crystal, space group, case, theory, solution energy of Rh on the Co site [eV], heat of solution of rhodium on the cobalt sublattice at the solubility limit [eV], ΔV per Rh-for-Co substitution [Å3], Rh_Co–vacancy binding energy [eV]
CoB, Pnma, dilute solid solution of rhodium, DFT-r2SCAN, -0.25, 0.62, 4.8, 0.16